Calculations on CsY3Zr5N9 (P3m1, trigonal) with DFT-r2SCAN yield a formation energy of -1.78 eV/atom.

With DFT-r2SCAN, we obtain for V4CoNi3Cu4 (P-1, triclinic) a formation energy of -0.07 eV/atom.

With DFT-r2SCAN, we obtain for W2RuN (P63/mmc, hexagonal) a formation energy of -0.08 eV/atom.

With r2SCAN+U+rVV10, we obtain for TiGe6NbMoF24 (P-1, triclinic) a formation energy of -2.67 eV/atom.

With DFT-r2SCAN, we obtain for tetragonal BaNi2As2 (I4/mmm) a formation energy of -0.75 eV/atom.

With r2SCAN+U, we obtain for LiAlCr2V2O8 (C2221, orthorhombic) a formation energy of -2.61 eV/atom.

With DFT-r2SCAN, we obtain for Sm2Zr2O7 (samarium zirconate) (Fd-3m, cubic) a formation energy of -3.78 eV/atom. Measurements on Sm2Zr2O7 (Fd-3m) find a formation enthalpy of -973 kcal/mol (298 K).

With DFT-r2SCAN, we obtain for Cd2Ti4N3 (P-3m1, trigonal) a formation energy of -1.36 eV/atom.

With DFT-r2SCAN, we obtain for GaAl2C (P63/mmc, hexagonal) a formation energy of -0.05 eV/atom.

Calculations on ZnGe2S3 (Amm2, orthorhombic) with DFT-r2SCAN yield a formation energy of -0.45 eV/atom.

Calculations on L12 trinickel silicide with DFT-r2SCAN yield a formation energy of -0.44 eV/atom. When Ni3Si (Pm-3m) is measured, the formation enthalpy is -35.5 kcal/mol (298 K).

Calculations on Zn2GaSbN4 (Pc, monoclinic) with r2SCAN+rVV10 yield a formation energy of -0.22 eV/atom.

With r2SCAN+rVV10, we obtain for Cd14TiSe16 (P-42m) a formation energy of -0.75 eV/atom.

Calculations on TiMoN2 (Pmm2) with OFR2 yield a formation energy of -1.27 eV/atom.

Calculations on Ag3AsSe4 (I-42m, tetragonal) with DFT-r2SCAN yield a formation energy of -0.10 eV/atom.

With DFT-r2SCAN, we obtain for NaNbTeO6 (R3, rhombohedral) a formation energy of -1.96 eV/atom.

With r2SCAN+U, we obtain for Ba4CeMn3(PO4)8 (C2/m, monoclinic) a formation energy of -2.74 eV/atom.

With r2SCANh, we obtain for Zn3Be8InTe12 (P1) a formation energy of -0.47 eV/atom.

Calculations on Sc2O2Se (P21/m, monoclinic) with DFT-HSE06 yield a formation energy of -3.14 eV/atom.

With DFT-r2SCAN, we obtain for Ni2PtGa3 (P6/mmm, hexagonal) a formation energy of -0.50 eV/atom.

With DFT-r2SCAN, we obtain for MnCo3Al4 (R-3m) a formation energy of -0.43 eV/atom.

Calculations on Re3MnGa2Al2Si4 (P4mm, tetragonal) with DFT-r2SCAN yield a formation energy of -0.37 eV/atom.

Calculations on Ag2BiO4 (I41/a, tetragonal) with DFT-HSE06 yield a formation energy of -0.24 eV/atom.

Calculations on Fe2MoO6 (P42/mnm, tetragonal) with r2SCAN+U yield a formation energy of -1.75 eV/atom.

With DFT-r2SCAN, we obtain for NiAg4O (R3m, rhombohedral) a formation energy of -0.22 eV/atom.

Calculations on ordered BaSn0.5Ge0.5O3 (Fm-3m, cubic) with DFT-r2SCAN yield a formation energy of -2.40 eV/atom.

With DFT-r2SCAN, we obtain for Fe10GaB3 (Fm-3m, cubic) a formation energy of -0.09 eV/atom.

With DFT-r2SCAN, we obtain for SrB2O3F2 (P21, monoclinic) a formation energy of -3.19 eV/atom.

Calculations on CsAgHg2Si2Te6 (P2/c, monoclinic) with r2SCAN+rVV10 yield a formation energy of -0.30 eV/atom.

Calculations on MnGa6 (P21/m, monoclinic) with DFT-r2SCAN yield a formation energy of 0.00 eV/atom.

Calculations on NbO2Cl (P4/n) with DFT-r2SCAN yield a formation energy of -2.48 eV/atom.

With HSEsol, we obtain for Zn2SiS4 (C2221, orthorhombic) a formation energy of -0.82 eV/atom.